Calculated properties

monoclinic HfO2 (space group P21/c), vacancy of Hf, net spin 0 μB at charge -2 and 1 μB at charge -3, in a metastable form at charge -2 by r2SCAN meta-GGA (remark: one charge is never the lowest (negative U); one vibration describes it poorly; the host also self-traps holes; from an extrapolated curve; such barriers missed their lab check, and real ones can be far lower) => classical hole-capture energy barrier from the crossing of the configuration-coordinate curves, initial charge -3 0.37 eV, Marcus barrier for hole capture in charge state -3 0.51 eV
β-Ga2O3 (space group C2/m, No. 12), As at the O position, on O bonded to 4 Ga at 2.01 Å on average, magnetization 0 μB per cell at charge +5 and 1 μB per cell at charge +4 by r2SCAN meta-GGA (remark: it has rearranged away from the named sites; the same atoms are lower as another defect; one charge is never the lowest (negative U); an unsure charge correction; the host also self-traps holes; such barriers missed their lab check, and real ones can be far lower) => classical hole-capture energy barrier from the crossing of the configuration-coordinate curves, initial charge +4 0.02 eV